trigonal Ru2Mn [P-3m1] by PBEsol (remark: not the ground state; doubtful) => density of states N(E) averaged over approximately E_F ± 0.2 eV 1.381 states/eV per atom, magnetocrystalline anisotropy energy (positive for an easy axis) 0.061 meV per atom
monoclinic PdPtIn3 [P2/m] by mBEEF => density of states N(E) averaged over approximately E_F ± 0.2 eV 0.236 states/eV per atom
orthorhombic TiWCu2Rh2 [Imm2] by HSE06 => density of states N(E) averaged over approximately E_F ± 0.2 eV 0.696 states/eV per atom
orthorhombic PdO2F [C2221], keeping the NiO2F lattice by optB86b-vdW => density of states N(E) averaged over approximately E_F ± 0.2 eV 0.388 states/eV per atom
orthorhombic CaIrGaSn [Cmc21], 1 GPa by HSE12s+SOC => density of states N(E) averaged over approximately E_F ± 0.2 eV 0.384 states/eV per atom
orthorhombic Ti3MoCo2Si3 [Amm2], +1% (001) biaxial strain by r²SCAN+rVV10 => density of states N(E) averaged over approximately E_F ± 0.2 eV 0.560 states/eV per atom
PdCoO2 delafossite, under +1.5% shear between [1-100] and [0001] by rev-vdW-DF2 => density of states N(E) averaged over approximately E_F ± 0.2 eV 0.180 states/eV per atom, mean Fermi velocity ⟨v_F⟩ 4.830 10⁵ m/s, strain-induced change in total energy 0.399 meV per atom, τ 0.819 GPa
trigonal Ge4SiC [P3m1], ε_biax = -3% in the (0001) plane, all other strains zero by r2SCAN => density of states N(E) averaged over approximately E_F ± 0.2 eV 0.136 states/eV per atom, strain-induced change in total energy 23.69 meV per atom, avg. in-plane stress (+ = tension) -6.878 GPa